Simulation summary

[r2SCAN+rVV10] Ag₄(SO₄)Te in P2₁3, No. 198: density = 6.73 g/cm³, energy above competing phases = -9 meV/atom, cohesive energy = 3.73 eV/atom
[r2SCAN] ZrMo₇ in P4/mmm, No. 123, (113) surface: surface energy = 2.95 J/m²